Computed values

* reaction 9 ZrSi2(s) + Zr(N(CH3)2)3Cp(g) → 7 ZrSi(s) + 11 SiC(s) + 3 ZrN(s) + 23/2 H2(g): RPBE//rev-vdW-DF2 (remark: this method missed its lab check, putting depositions too far uphill) electronic reaction energy -3.82 eV, reaction free energy with each gas at 1 bar (200 °C) -11.11 eV, reaction free energy with each gas at 1 bar (300 °C) -12.10 eV, reaction free energy with each gas at 1 bar (400 °C) -13.12 eV
* antipolar o-Hf₀.₅Zr₀.₅O₂ (Pbca) with 6.25% Lu cation substitution compensated by 1.56% vacancies on the O sublattice, clamped to the polar phase's (111) plane at 0% biaxial strain, in its own lowest orientation, one quasi-random Hf15Zr15Lu2O63 cell: r²SCAN (remark: not checked against measurements) shortest edge of the pseudocubic cell 5.042 Å, middle edge of the pseudocubic cell 5.108 Å, longest edge of the pseudocubic cell 5.257 Å
* rearranged bare-surface C54-TiSi₂(001) with 5.1 I atoms per nm² adsorbed, removal of one surface atom as TiI(g), 1.57 nm² cell: rev-vdW-DF2//r2SCAN+rVV10 (remark: not checked against measurements; a rebuilt layer, which a real surface needn't reach; an upper bound) removal energy (at the easiest site found, with any ligands taken from the surface) 6.49 eV
* one Sr atom on suspended single-layer 1H-WS₂ with two adjacent S2 double vacancies, each an empty column: r2SCAN+rVV10 (remark: this method missed its lab check) binding energy (at its deepest site, against the free atom, positive if bound) 4.19 eV, energy relative to the free atom (at the transition state for passing through) 0.84 eV, energy relative to bulk Sr (at its deepest site) -2.21 eV, energy relative to bulk Sr (at the transition state for passing through) 2.82 eV, energy relative to an adatom on the pristine sheet (at its deepest site) -2.94 eV, energy relative to an adatom on the pristine sheet (at the transition state for passing through) 2.10 eV
* anosovite-type Ta₃N₅, substitutional scandium on the tantalum site (Sc_{Ta}), on the 4c site with 6 N neighbours at a mean 2.08 Å: r2SCAN with HSE06 band edges (remark: a lower state may be missing) lowest stable charge -2 e
* substitutional N on the O site in amorphous In-Ga-O (In:Ga = 1:5): r²SCAN (remark: a learned potential made the glass; not checked against measurements, and a related check on crystals missed; the sites that gave a value needn't be typical) standard deviation over sites of the reaction energy of filling the O vacancy (from ½N2, charge +2 when empty and -1 when filled, Fermi level at the conduction band minimum) 1.08 eV
* MgZn₃Se₄ [P4̄3m], substitutional tin on the magnesium site (Sn_{Mg}), an ordered alloy: HSE06 emission width at 300 K (hole capture at charge +1) 0.40 eV
* bare Ru(0001) surface, ordered monolayer of C6H6O (R-OH → RO* + ½ H2, R = phenyl), 3.97 molecules per nm², 2 per cell: r2SCAN+rVV10 on rev-vdW-DF2 geometries (remark: this kind of calculation missed its lab check; such changes were mostly too negative; a ring has leant over, and binds through its carbons) change in work function on coating -0.97 eV